{"formula": "the reaction HCOOH* → COOH* + H* on Ir(111) precovered with 3.1 acac per nm²", "case": "1.61 nm² cell, acac: acetylacetonate", "xc": "harmonic transition-state theory on optB88-vdW//rev-vdW-DF2", "remark": "the same calculation in rev-vdW-DF2 missed its lab check on clean surfaces' barriers; the layer has a lower arrangement that the search missed; counts from the reactant's rearranged layer; the top may be too high, as its layer is in a higher form than the reactant's; the search may have missed a lower arrangement of the layer; any barrier to entering the layer is left out", "log10 of the reaction probability per collision from the gas (300 °C, if the layer doesn't block it)": -5.5}
{"formula": "Al(CH₃)₃* → Al(CH₃)₂* + CH₃* on the (110) face of IrAl, Al/Ir-terminated, with 9.8 F nm⁻² preadsorbed", "case": "1.02 nm² cell", "xc": "harmonic transition-state theory on RPBE//rev-vdW-DF2", "remark": "the layer has a lower arrangement that the search missed; the surface itself rearranges; the layer rearranges into a higher form than its reference, and a lower one may exist; the search may have missed a lower arrangement of the layer; may include a further rebuilding of the surface; an earlier saddle may be higher", "log10 of the reaction probability per collision from the gas (300 °C, if the layer doesn't block it)": -1.5}
{"formula": "reaction Rh(acac)(cod)* → Rh(CH3C(O)CHC(CH2)O)(cod)* + H* on Rh(111) precovered with 11.4 Al per nm²", "case": "1.57 nm² cell, acac: acetylacetonate, cod: 1,5-cyclooctadiene", "xc": "harmonic transition-state theory on r2SCAN+rVV10//rev-vdW-DF2", "remark": "the same calculation in rev-vdW-DF2 missed its lab check on clean surfaces' barriers; the layer has a lower arrangement that the search missed; the surface itself rearranges; the search may have missed a lower arrangement of the layer; the slab's lower magnetic state isn't used; may be too fast, as any rise to the separated fragments isn't counted", "log10 of the reaction probability per collision from the gas (300 °C)": 0.0}
{"formula": "the reaction SiH3Cl* → SiH3* + Cl* on Si-terminated TaSi2(10-12) precovered with 7.9 CH3 per nm²", "case": "1.53 nm² cell", "xc": "harmonic transition-state theory on r2SCAN+rVV10//rev-vdW-DF2", "remark": "the same calculation in rev-vdW-DF2 missed its lab check on clean surfaces' barriers; the layer has a lower arrangement that the search missed; the barrier may be far too high, as the path may not begin at the reactant's lowest pose; the saddle has no imaginary mode on a rigid slab; the surface itself rearranges; further bonds break past the saddle", "log10 of the reaction probability per collision from the gas (300 °C, if the layer doesn't block it)": -10.4}
{"formula": "(CH₃)₂NNH₂(a) → N(CH₃)₂(a) + NH₂(a) on chlorine-precovered ruthenium (0001) at 5.9 Cl nm⁻²", "case": "1.02 nm² cell", "xc": "harmonic transition-state theory on optB88-vdW//rev-vdW-DF2", "remark": "the same calculation in rev-vdW-DF2 missed its lab check on clean surfaces' barriers; any barrier to entering the layer is left out; may be too fast, as any rise to the separated fragments isn't counted", "log10 of the reaction probability per collision from the gas (300 °C, if the layer doesn't block it)": 0.0}
{"formula": "reaction Cu(dmap)2* → Cu(CH3N(CH3)CH2C(CH3)O)(dmap)* + H* on Al-terminated θ-CuAl2(001) precovered with 16.4 H per nm²", "case": "1.83 nm² cell, dmap: 1-dimethylamino-2-propoxide", "xc": "harmonic transition-state theory on r2SCAN+rVV10//rev-vdW-DF2", "remark": "the same calculation in rev-vdW-DF2 missed its lab check on clean surfaces' barriers; the saddle has no imaginary mode on a rigid slab; the surface itself rearranges; the layer rearranges into a higher form than its reference, and a lower one may exist; may include a further rebuilding of the surface; may be too fast, as any rise to the separated fragments isn't counted", "log10 of the reaction probability per collision from the gas (300 °C, if the layer doesn't block it)": 0.0}
{"formula": "formation of AlCl₂* and Cl* from AlCl₃* on the Al/Ni-terminated NiAl(110) slab with CH₂CHCH₂ preadsorbed at a surface density of 3.2 nm⁻²", "case": "0.94 nm² cell", "xc": "harmonic transition-state theory on r2SCAN+rVV10//rev-vdW-DF2", "remark": "the same calculation in rev-vdW-DF2 missed its lab check on clean surfaces' barriers; the surface itself rearranges; any barrier to entering the layer is left out; may be too fast, as any rise to the separated fragments isn't counted", "log10 of the reaction probability per collision from the gas (300 °C, if the layer doesn't block it)": 0.0}
{"formula": "SiH₃CH₃* → CH₃* + SiH₃* on tetragonal MoSi₂(112) (Si-terminated) with 19.4 Mo/nm² preadsorbed", "case": "1.24 nm² cell", "xc": "harmonic transition-state theory on optB88-vdW//rev-vdW-DF2", "remark": "the same calculation in rev-vdW-DF2 missed its lab check on clean surfaces' barriers", "log10 of the reaction probability per collision from the gas (300 °C)": 0.0}
{"formula": "the reaction SiH3Cl* → SiH3* + Cl* on Si-terminated IrSi(011) (axes b < a < c) precovered with 19.1 Ir per nm²", "case": "1.57 nm² cell", "xc": "harmonic transition-state theory on r2SCAN+rVV10//rev-vdW-DF2", "remark": "the same calculation in rev-vdW-DF2 missed its lab check on clean surfaces' barriers; the path may rise further; only an estimate, as no saddle converged; may be too fast, as any rise to the separated fragments isn't counted; a reactant or product has no intact minimum; further bonds break past the saddle", "log10 of the reaction probability per collision from the gas (300 °C)": 0.0}
{"formula": "Si₃H₈* → SiH₃SiHSiH₃* + H* on Cl-precovered, Si-terminated tetragonal WSi₂(112) (8.0 Cl/nm²)", "case": "1.24 nm² cell", "xc": "harmonic transition-state theory on RPBE//rev-vdW-DF2", "remark": "the layer has a lower arrangement that the search missed; the surface itself rearranges; counts from the reactant's rearranged layer; the top may be too high, as its layer is in a higher form than the reactant's; may include a further rebuilding of the surface", "log10 of the reaction probability per collision from the gas (300 °C, if the layer doesn't block it)": -28.8}
{"formula": "the reaction Ni(PF3)4* → Ni(PF3)3* + PF3* on Ni/Si-terminated NiSi(111) precovered with 1.9 PF3 per nm²", "case": "1.54 nm² cell", "xc": "harmonic transition-state theory on RPBE//rev-vdW-DF2", "remark": "may be too fast, as any rise to the separated fragments isn't counted", "log10 of the reaction probability per collision from the gas (300 °C, if the layer doesn't block it)": -26.8}
{"formula": "reaction Co(tmeda)Cl2* → CoCl2* + tmeda* on Si-terminated CoSi2(111) precovered with 2.7 N(CH3)2 per nm²", "case": "1.49 nm² cell, tmeda: tetramethylethylenediamine", "xc": "harmonic transition-state theory on rev-vdW-DF2", "remark": "this method missed its lab check on clean surfaces' barriers; DFT didn't follow the whole path; may be too fast, as any rise to the separated fragments isn't counted; further bonds break past the saddle", "log10 of the reaction probability per collision from the gas (300 °C, if the layer doesn't block it)": 0.0}
{"formula": "the reaction Mo((CH3)3CN)2(N(CH3)2)2* → Mo((CH3)3CN)2(CH3NCH2)(N(CH3)2)* + H* on Mo(321) precovered with 1.8 (CH3)3CN per nm²", "case": "1.67 nm² cell", "xc": "harmonic transition-state theory on optB88-vdW//rev-vdW-DF2", "remark": "the same calculation in rev-vdW-DF2 missed its lab check on clean surfaces' barriers; may be too fast, as any rise to the separated fragments isn't counted", "log10 of the reaction probability per collision from the gas (300 °C, if the layer doesn't block it)": 0.0}
{"formula": "reaction CoCp2* → Co(cyclo[CCHCHCHCH])(Cp)* + H* on Co/Si-terminated CoSi(100) precovered with 10.2 H per nm²", "case": "1.56 nm² cell", "xc": "harmonic transition-state theory on rev-vdW-DF2", "remark": "this method missed its lab check on clean surfaces' barriers; any barrier to entering the layer is left out; may be too fast, as any rise to the separated fragments isn't counted", "log10 of the reaction probability per collision from the gas (300 °C, if the layer doesn't block it)": 0.0}
{"formula": "reaction SiH3N(CH3)2* → N(CH3)2* + SiH3* on Ni-terminated δ-Ni2Si(100) (axes b < a < c) precovered with 2.9 CH2CHCH2 per nm²", "case": "1.05 nm² cell", "xc": "harmonic transition-state theory on rev-vdW-DF2", "remark": "this method missed its lab check on clean surfaces' barriers; the barrier may be too high, as the path starts above the reactants' lowest state; the layer rearranges into a higher form than its reference, and a lower one may exist; may be too fast, as any rise to the separated fragments isn't counted", "log10 of the reaction probability per collision from the gas (300 °C, if the layer doesn't block it)": -3.3}
{"formula": "reaction Al(N(CH3)2)3* → Al(N(CH3)2)2* + N(CH3)2* on Al-terminated RuAl(100) precovered with 2.5 (Cp) per nm²", "case": "1.61 nm² cell", "xc": "harmonic transition-state theory on r2SCAN+rVV10//rev-vdW-DF2", "remark": "the same calculation in rev-vdW-DF2 missed its lab check on clean surfaces' barriers; any barrier to entering the layer is left out; may be too fast, as any rise to the separated fragments isn't counted", "log10 of the reaction probability per collision from the gas (300 °C, if the layer doesn't block it)": -6.8}
{"formula": "the reaction Ta(CH3)3Cl2* → Ta(CH2)(CH3)2Cl2* + H* on Al-terminated Al3Ta(110) precovered with 17.9 Ta per nm²", "case": "1.4 nm² cell", "xc": "harmonic transition-state theory on optB88-vdW//rev-vdW-DF2", "remark": "the same calculation in rev-vdW-DF2 missed its lab check on clean surfaces' barriers; may be too fast, as any rise to the separated fragments isn't counted", "log10 of the reaction probability per collision from the gas (300 °C)": 0.0}
{"formula": "reaction AlH3(N(CH3)3)* → AlH3* + N(CH3)3* on Al/Rh-terminated RhAl(110) precovered with 5.9 Cl per nm²", "case": "1.01 nm² cell", "xc": "harmonic transition-state theory on rev-vdW-DF2", "remark": "this method missed its lab check on clean surfaces' barriers; the barrier may be too high, as the path starts above the reactants' lowest state; only an estimate, as no saddle converged; may be too fast, as any rise to the separated fragments isn't counted", "log10 of the reaction probability per collision from the gas (300 °C, if the layer doesn't block it)": 0.0}
{"formula": "Al(C₂H₅)₃_ad → Al(C₂H₅)₂_ad + C₂H₅_ad on Br-precovered Al₃Ti(110) (Al-term., 7.1 Br_ad/nm²)", "case": "1.4 nm² cell", "xc": "harmonic transition-state theory on r2SCAN+rVV10//rev-vdW-DF2", "remark": "the same calculation in rev-vdW-DF2 missed its lab check on clean surfaces' barriers; the layer has a lower arrangement that the search missed; the surface itself rearranges; the search may have missed a lower arrangement of the layer; may include a further rebuilding of the surface; only an estimate, as no saddle converged; may be too fast, as any rise to the separated fragments isn't counted", "log10 of the reaction probability per collision from the gas (300 °C, if the layer doesn't block it)": -12.5}
{"formula": "fragmentation of adsorbed SiH₂I₂ into adsorbed SiH₂I and one iodine adatom on the Si-terminated (111) face of C54 TiSi₂ precovered with fluorine at an areal density of 15.4 atoms/nm²", "case": "1.36 nm² cell", "xc": "harmonic transition-state theory on RPBE//rev-vdW-DF2", "remark": "the layer has a lower arrangement that the search missed; the surface itself rearranges; counts from the reactant's rearranged layer; the top may be too high, as its layer is in a higher form than the reactant's; may include a further rebuilding of the surface", "log10 of the reaction probability per collision from the gas (300 °C, if the layer doesn't block it)": -33.3}
{"formula": "decomposition of Si₃H₈* to SiH₃SiH₂SiH₂* + H* over silicon-terminated NiSi₂(111) with preadsorbed nickel (15.6 atoms/nm²)", "case": "1.15 nm² cell", "xc": "harmonic transition-state theory on optB88-vdW//rev-vdW-DF2", "remark": "the same calculation in rev-vdW-DF2 missed its lab check on clean surfaces' barriers", "log10 of the reaction probability per collision from the gas (300 °C)": 0.0}